Computed values

HfTiSiGeO8 [Imm2]
functional: BEEF-vdW
remark: doubtful: the cell and its end members may not have kept one structure
energy of mixing from HfTiGe2O8 and HfTiSi2O8 in the Imm2 structure: 2.874 meV/atom